Within HSEsol, Na2GeN2 (No. 139) (biaxially strained by -1.5% in the (100) plane) is found to have a minimum optical phonon frequency ω_min at the Γ point (imaginary modes negative) of 80.60 1/cm.